With r2SCAN, we obtain for a Ga atom (bonded to 4 O; 3.05 Å from the defect) at an O vacancy holding one H (charge +1; as H on metal; the missing O was bonded to 1 Ga and 2 Zn; nearest metals Ga at 1.7 Å, Zn at 2.0 Å, Ga at 3.0 Å, Zn at 3.1 Å and Ga at 3.7 Å) in low-density amorphous structure of InGaZnO$_4$ at 5.53 grams per cubic centimetre (remark: such values missed their lab check; a learned potential made the glass) a gallium-71 quadrupolar coupling C_Q of 11.9 MHz and an asymmetry parameter of the nuclear quadrupole interaction of 0.70.